Computed values

Calculations on Co4Ir [I4/m] with r²SCAN yield a mean atomic volume of 11.8 Å3/atom.